First-principles data

Q: What does transition-state theory on r2SCAN+rVV10 give for tetraisopropoxohafnium adsorbed on amorphous Al2O3 film surface with an areal OH density of 7.2/nm² (in-plane cell area 2.22 nm², pressure of the gas 10 Pa) (remark: not checked against measurements; includes a surface proton's move; one patch of a glass that a learned potential made; the slab has a lower form)?
A: The log10 of the equilibrium fractional coverage by the intact molecule, ignoring reactions (250 °C) is 0.0.

Q: What does transition-state theory on optB88-vdW//r2SCAN+rVV10 give for Mo(CO)6 adsorbed on a full inhibitor layer of acetylacetone (enol) (bound by Hacac + NH2* → C5H7O2* + NH3; 3.4 per nm²), less one molecule per cell, on amorphous Si3N4, surface groups: 4.3 NH2/nm² + 4.3 NH/nm² (in-plane cell area 1.16 nm², pressure of the gas 10 Pa) (remark: not checked against measurements; one patch of a glass that a learned potential made; the slab has a lower form; with estimated vibrations)?
A: The log10 of the equilibrium fractional coverage by the intact molecule, ignoring reactions (250 °C) is -4.8.